Simulation summary

At the r²SCAN level, SnCdCu2TeSe3 (Cm) shows a compression modulus of 57 GPa. According to HSE06, SrV2O6 (Pnma) has a computed band gap of 4.5 eV. At the r²SCAN level, CuCoZr4(111) surface (I422) shows a work function of 3.8 eV. At the r²SCAN level, Fe7Si4O16(102) surface (P2_1/c) shows an E_surf of 0.8 J/m². According to r²SCAN, ordered Mg0.75Zn0.25S (P-43m) has a density ρ of 2.54 g/cm3, an E_compound − E_competing phases of 32 meV atom⁻¹ and an E_coh of 3.76 eV per atom. According to the study of adsorption in HSE06+D4 (starting from r2SCAN's structures), FeCuO3(0001) surface (R-3) has a HSE06-D4 adsorption energy of OH of 1.75 eV. At the r2SCAN+rVV10 level, Sc4SrSi5O17 (P2_1/m) shows a rigidity modulus of 68 GPa and a modulus of elasticity in tension of 175 GPa. At the r2SCAN+rVV10 level, MgPbF4 (Cmc2_1) shows a magnetization M of 0.0 μB per atom. At the r2SCAN+rVV10 level, AlMo4V5 (P4/mmm) shows a magnetization M of 0.0 μB per atom. According to r2SCAN+rVV10, Ga4V2Zr (I4/mmm) has an elongation of the equilibrium crystal shape of 1, an equilibrium crystal shape (ECS) flatness of 1.18, a Wulff area fraction of the main facet family of 52 %, a mean surface energy of the equilibrium morphology of 1.948 J/m², an energy of formation for a particle 5 nanometres in size of -0.280 eV per atom and an equilibrium crystal shape (ECS) sphericity Ψ of 0.95. At the G0W0 from r2SCAN level, CdDyRbSe3 (Cmcm) (start: r²SCAN) (remark: 4f levels left out) shows a lowest direct Eg^QP (G0W0 from r2SCAN) of 3.58 eV and an Eg,dir − Eg (G0W0 on r2SCAN) of 0.00 eV. According to r²SCAN, IrBi6O12 (R-3) has a cell volume per atom of 15 A^3/atom. At the r²SCAN level, GaBiTeO6 (P321) shows a cell volume per atom of 13 A^3/atom. At the QSGW with the vertex level, ordered Ga0.5Al0.5N (P3m1) shows a QP energy gap at the vertex-corrected QSGW level of 5.06 eV and a minimum direct band gap from QSGW with vertex corrections of 5.06 eV. According to G0W0 with the Bethe-Salpeter equation (from r2SCAN), NaVO2F2 (P21) has a lowest direct excitonic transition energy from G₀W₀ and the Bethe–Salpeter equation of 3.08 eV and a computed excitonic binding energy entering the optical bandgap of 2.07 eV. At the r²SCAN level, the (10-10) surface of Y2CTe (P63/mmc) shows an E_surf of 0.8 J/m². At the r²SCAN level, Sn2NiPr(151) surface (Cmcm) (no spin) shows a work function of 4.0 eV. At the LDA level, YCoAl2 (Cmcm) (compare: mixture) shows a V_LDA of 16.67 A^3/atom and an energy of formation ΔEf (DFT-LDA) of -0.585 eV per atom. At the r²SCAN level, zinc blende germanium carbide (F-43m) shows a cell volume per atom of 12 A^3/atom. At the r²SCAN level, Ga4CaO7(111) surface (C2/c) shows an E_surf of 1.1 J/m². According to r²SCAN, Nb2ZrB4 (Immm) has an enthalpy of formation of -0.9 eV per atom. At the r²SCAN level, Mo2Zn3O9(001) surface (P2_1/m) shows an E_surf of 0.5 J/m². At the r²SCAN level, Bi4Nb2O11 (P-1) shows a magnetization M of 0.0 μB per atom. At the r2SCAN for the defects, against the other code's G0W0 band edges level, Sn3Sr2BaO9 (C2) shows a Fermi-level limit for hole doping measured upward from the one-shot GW valence band top of 1.43 eV and an n-type doping limit below the G0W0 CBM of -1.06 eV.